PBEsol, for the best-conducting or the mean polarisation gives intermetallic NaBa₂Tl₉ (space group P4/mmm) (wavelength: 633, thickness: 10) an energy of the lowest plasmon for the best-conducting or the mean polarisation of 9.44 eV. r2SCAN, for the best-conducting or the mean polarisation gives Ti3N3IF2 (space group Pmmm) an energy of the lowest plasmon for the best-conducting or the mean polarisation of 12.52 eV. r2SCAN, for the best-conducting or the mean polarisation predicts that MgPdSn (space group P4/nmm) (remark: above a zero of ε1 at 2.61 eV that is too damped to count) has an energy of the lowest plasmon for the best-conducting or the mean polarisation of 13.79 eV. r2SCAN, for the best-conducting or the mean polarisation gives the sodium molybdenum sulfide NaMo₂S₄ (space group Pnnm) (remark: above a zero of ε1 at 0.88 eV that is too damped to count) an energy of the lowest plasmon for the best-conducting or the mean polarisation of 3.37 eV. PBEsol, for the best-conducting or the mean polarisation predicts that intermetallic Li₃Sn (space group Fm3̄m) (wavelength: 800, thickness: 10) has an energy of the lowest plasmon for the best-conducting or the mean polarisation of 1.99 eV. r2SCAN, for the best-conducting or the mean polarisation predicts that In₄SiP (space group P3̄m1) has an energy of the lowest plasmon for the best-conducting or the mean polarisation of 12.75 eV. PBEsol, for the best-conducting or the mean polarisation gives SrPd2Be2 (space group I4/mmm) (wavelength: 633, thickness: 10) an energy of the lowest plasmon for the best-conducting or the mean polarisation of 6.70 eV. r2SCAN, for the best-conducting or the mean polarisation gives the bismuth platinum selenide BiPtSe (space group P2₁3) an energy of the lowest plasmon for the best-conducting or the mean polarisation of 18.53 eV. PBE, for the best-conducting or the mean polarisation gives the rubidium gold carbide RbAuC₄ (space group P6/mmm) (wavelength: 1064, thickness: 10) an energy of the lowest plasmon for the best-conducting or the mean polarisation of 1.44 eV and a photon energy at which transitions between bands give an ε2 of 1 for the best-conducting or the mean polarisation of 1.77 eV. r2SCAN, for the best-conducting or the mean polarisation predicts that the magnesium aluminum silicide Mg₄Al₄Si₃ (space group Immm) has an energy of the lowest plasmon for the best-conducting or the mean polarisation of 14.89 eV. r2SCAN, for the best-conducting or the mean polarisation predicts that Ca2Pb5Sb (space group P4/mmm) has an energy of the lowest plasmon for the best-conducting or the mean polarisation of 12.82 eV. r2SCAN, for the best-conducting or the mean polarisation gives the nickel gallium aluminum germanide Ni₂GaAl₂Ge (space group P4̄m2) an energy of the lowest plasmon for the best-conducting or the mean polarisation of 16.88 eV.